cubic InSnBi (space group P-43m, no. 215)
functional: TM
volume: 30.7 Å³/atom

trigonal GeGaSbSe (space group P3m1, no. 156)
functional: HSE06+D3(BJ)
volume: 25.8 Å³/atom

Sr2CuSb (space group Fm-3m)
functional: HSE06 hybrid DFT
volume: 30.6 Å³/atom

MnCr2GeS6 (space group R3), R3 order with 38% unlike pairs
functional: r2SCAN meta-GGA
volume: 17.9 Å³/atom

Ti4Rh4Sb3As (space group P-43m)
functional: DFT (PBEsol)
volume: 18.1 Å³/atom

TeAs2 (space group P-3m1), +0.75% uniaxial strain along [1-100]
functional: r²SCAN+D3(BJ)
volume: 24.7 Å³/atom

tetragonal K2ZrI4Br2 (space group I4/m, no. 87)
functional: r2SCAN meta-GGA
volume: 40.4 Å³/atom

tetragonal Li2PbNb2O7 (space group I4/mmm, no. 139)
functional: SCAN
volume: 12.0 Å³/atom